{"formula": "hydrogen interstitial (H_i) in a-In-Ga-Zn-O with In:Ga:Zn = 3:1:2", "xc": "HSE06 (relaxed in HSE06)", "remark": "a learned potential made the glass; the activation energy is too high, to judge by measurements", "standard deviation across samples of the long-range diffusion barrier starting from the lowest-energy site, charge +1 [eV]": 0.14}
{"formula": "hydrogen interstitial (H_i) in a-In-Ga-Zn-O with In:Ga:Zn = 1:3:2", "xc": "HSE06 hybrid DFT", "remark": "a learned potential made the glass; the activation energy is too high, to judge by measurements", "standard deviation across samples of the long-range diffusion barrier starting from the lowest-energy site, charge +1 [eV]": 0.14}
{"formula": "hydrogen interstitial (H_i) in a-In-Ga-Zn-O with In:Ga:Zn = 2:2:1", "xc": "HISS", "remark": "a learned potential made the glass; the activation energy is too high, to judge by measurements", "standard deviation across samples of the long-range diffusion barrier starting from the lowest-energy site, charge +1 [eV]": 0.20}